{"compound": "bare Si(111), with adatoms and rest atoms (2×2)", "system": "surface Si atom (bonded to 3 Si, and to In of the adsorbate; 1.1 Å below the adsorbate-free surface's top heavy atom) beside reacted InMe3 (split into CH3In (on Si) and 2 × CH3 (on Si)), coverage 0.65 per nm²", "method": "PBEsol ΔSCF on r²SCAN+rVV10 geometries", "remark": "its lab check passed, but had no case like this; the real surface's full reconstruction is left out; other products may be lower", "binding energy Eb of the silicon 2p3/2 level with respect to the vacuum level of the surface without adsorbates (calibrated to one measured line) [eV]": 103.78, "Si 2p3/2 relative binding energy (substrate line set to zero) [eV]": -0.45}